Computed values

asymmetric 61.9° grain boundary (1 -5 5)/(-7 -1 1) (Σ17) in CsCl-type RhAl
functional: PBEsol + Landauer transport
remark: the same calculation in r2SCAN missed its lab check on pure metals' clean boundaries; a form of nearly equal energy has another resistance
specific resistance: 5.82 fΩ m²
mean electron reflection probability (incident from the (1 -5 5) grain): 70.8 %
mean electron reflection probability (incident from the (-7 -1 1) grain): 73.8 %
Landauer conductance per area: 0.1241 ×10¹⁵ S/m²

amorphous InGaZnO4 generated with a cooling rate of 3 K/ps, H atom (neighbours In at 1.77 Å (which has 3 O), Ga at 1.94 Å (4 O); nearest O at 2.30 and 2.65 Å) at an O vacancy holding one H (charge 0; as H on metal; the missing O was bonded to 3 In; nearest metals In at 2.1 Å, In at 2.1 Å, In at 2.2 Å, Zn at 2.9 Å and Ga at 3.5 Å)
functional: r2SCAN
remark: a learned potential made the glass; it may ionize in a larger cell; this form is never the stable one in HSE06
net s spin on the atom (in its PAW sphere): 0.028 electrons

Al(CH3)BrCl* on Al/Sc-terminated Al3Sc(111)
functional: detailed balance with unit sticking on optB88-vdW//rev-vdW-DF2
remark: the same calculation in rev-vdW-DF2 missed its lab check on binding energies; some starts fell apart, so it may be short-lived
log10 of the desorption rate constant in s⁻¹ (200 °C): -2.2
log10 of the desorption rate constant in s⁻¹ (300 °C): 1.1
log10 of the desorption rate constant in s⁻¹ (400 °C): 3.4

(001)-oriented SrMoO3/P4mm-PbTiO3/SrMoO3 heterostructure with SrO-terminated electrodes under short-circuit boundary conditions, 17 cation planes thick, ending in TiO2, cubic perovskite SrMoO3 strained to fit the film, abrupt single-domain model
functional: TASK on r2SCAN+rVV10 geometries
remark: not checked against measurements; sensitive to the k-mesh; carriers spilled into the film in r2SCAN+rVV10, so barriers and fields reflect a pinned band edge, not the interface
out-of-plane electric field in the film (negative if it opposes the polarization): -4.0 MV/cm